BLYP gives wurtzite MgTe (remark: doubtful: it includes the strain energy of another functional's geometry) a total energy with respect to the R3m structure of 0.41 meV per atom.